Mg2CuAl [P4mm], (110) surface, 6.4 Å film / DFT-r2SCAN / surface energy γ 0.93 J m-2
NiAgAl3 [R3m], (11-20) facet, t_film = 7.1 Å / DFT-HSE06 / theoretical E_gap 0.00 eV
RhCo2 [P4/nmm], (100) facet, t_film = 6.5 Å / DFT-PBEsol / surface energy γ 2.73 J m-2
Mn3Co [P63/mmc] / DFT (LDA) / N(E) within ~0.2 eV of EF 1.130 states/eV per atom
Ti10VSb5 [C2] / DFT-r2SCAN / unit-cell parameter a 11.74 Å / unit-cell parameter b 10.49 Å / unit-cell edge length c 5.284 Å
Au5Cu3Sn8 [P-3m1] / HISS / N(E) within ~0.4 eV of EF 0.286 states/eV per atom
layered LiRhO2, cadmium atom occupying a lithium lattice site, 1 in every 13 substituted / WC (remark: doubtful: the moment doesn't fit the electron count, so bands are partly filled on this k-mesh) / total spin magnetic moment of the cell 0.725 Bohr magnetons / largest atomic spin magnetic moment 0.064 Bohr magnetons
ordered Cd0.5Hg0.5Te [Pnma], (001) facet, t_film = 12.1 Å / DFT (LDA) / electron affinity (EA) 3.92 eV
YScAgCu [P4mm], (110) surface, 9.5 Å film / DFT-r2SCAN / workfunction 3.35 eV
Mg2ZnCdS4 [Cm] / DFT-PBEsol / average electronic part of the relative permittivity 5.034 / mean long-wavelength refractive index 2.244
Au3Cu2Zn3 [P-62m] / DFT (LDA) / N(E) within ~0.2 eV of EF 0.274 states/eV per atom
La2Ir4CuGa3 [P-4m2], neutral iridium vacancy (site 1 of 3), relative to the pure elements, supercell of 30 atoms / r2SCAN+SOC (remark: doubtful: it includes the strain energy of another functional's geometry) / formation energy E_f 1.51 eV
TaWSe2Te2 [P3m1], neutral tellurium vacancy (site 3 of 4), supercell of 36 atoms / r2SCAN+rVV10 / N(E) within ~0.4 eV of EF 0.395 states/eV per atom
ordered WGe0.25Si1.75 [P4mm] / DFT-PBEsol / N(E) within ~0.4 eV of EF 0.147 states/eV per atom
Ti3In3Al2 [P-62m], (10-10) surface, 12.8 Å film / AM05 (remark: doubtful: it includes the strain energy of another functional's geometry) / surface energy γ 1.54 J m-2
SrMnF6 [R-3m], (11-20) facet, t_film = 3.6 Å / HISS / largest atomic spin magnetic moment 2.688 Bohr magnetons